Computed values

| crystal | space group | measured | theory | result |
|---|---|---|---|---|
| thorium monoselenide | Fm-3m, no. 225 | density = 10.16 g/cm³ (NaCl type, X-ray density, X-ray diffraction) | r²SCAN+rVV10 | volumetric mass density 9.95 g/cm³; decomposition energy ΔE_d (compound minus competing phases) -68 meV atom⁻¹; cohesion energy 6.27 eV atom⁻¹; density of states at the Fermi level 0.71 per eV per atom |
| SrMgBiH | P-3m1 | - | HSE06 | calculated E_g (direct) 1.68 eV |
| Zr2O | Pnnm, no. 58 | - | r²SCAN | volume 15.9 A^3/atom |
| vacancy-ordered double perovskite cesium hexabromotellurate | Fm-3m, no. 225 | - | r²SCAN+rVV10 | net magnetic moment μ 0.00 μB/atom |